{"formula": "P on C's site with added H near the interface of SiO2 on 4H-SiC(11-20)", "case": "2.1 Å into the 4H-SiC from interface 1", "xc": "HISS", "remark": "one site in one model; shallow levels aren't counted; includes a wider rearrangement of the stack", "q(EF = E_VBM), 4H-SiC [e]": 2, "most stable charge state when EF lies at the CBM of 4H-SiC [e]": 0.00}